First-principles data

1. O-covered Mo(110) (0.50 ML, threefold sites, 2×1), surface Mo atom (bonded to O and 10 Mo, and to F and Cl of the adsorbate; 1.1 Å below the adsorbate-free surface's top heavy atom; one of 2 alike) beside reacted ClF3 (split into Cl (on Mo) and 3 × F (on Mo)), coverage 0.89 per nm²: r2SCAN on r2SCAN+rVV10 geometries (remark: other products may be lower) atoms-in-molecules (AIM) charge on Mo in the ground state 0.64 e, net Bader charge of the core-ionized molybdenum atom, core-hole charge included 0.20 e, range of initial-state Mo 3d5/2 core-level shifts among like atoms (max − min) 0.07 eV